Ca₃Au₃Ga₈ [C2/m] / r2SCAN / formation energy -0.54 eV/atom
SrPt2AlSn [P21/m] / r2SCAN / formation energy -0.93 eV/atom
LuFe₄Cm₃O₁₂ [Pm] / r²SCAN+U / formation energy -2.74 eV/atom
Ba₃Au₂Zn₃ [Cmcm] / r2SCAN / formation energy -0.48 eV/atom
RbScCl₄ [Pbcn] / r²SCAN+rVV10 / formation energy -2.46 eV/atom
Ti₂RuGa₂ [P4/mbm] / r2SCAN / formation energy -0.54 eV/atom
Y₆Ge₂AsTe₃ [C2/m] / r²SCAN+rVV10 / formation energy -1.56 eV/atom
Sn(OH)Cl₃·3H₂O [P2₁/c] / r²SCAN+rVV10 / formation energy -1.19 eV/atom
K2MoO2S2 [C2/c] / r²SCAN+rVV10 / formation energy -1.72 eV/atom
Sr₂Br₃Cl [C2/m] / r²SCAN+rVV10 / formation energy -2.52 eV/atom
LiPbAuS₂ [P2/c] / r2SCAN / formation energy -0.71 eV/atom
Sr₂Zr₂Sb₂OF₂ [I4/mmm] / r2SCAN / formation energy -2.53 eV/atom